Within HSE06 ΔSCF on r2SCAN+rVV10 geometries, a surface Al atom (bonded to 3 N, and to C of the adsorbate; 1.6 Å below the adsorbate-free surface's top heavy atom) beside reacted GaMe3 (split into C2H6Ga (on Al and F) and CH3 (on Al)) on AlN(0001) with 75% F coverage relative to the top-layer Al sites (coverage 1.00 per nm²) (remark: its lab check passed, but had no case like this; the slab has an unscreened polarization field; the slab's own field lowers the top's lines by roughly 0.55 eV against the substrate's; other products may be lower) is found to have an Al 2p3/2 chemical shift referenced to the substrate's own Al 2p3/2 line of -0.94 eV.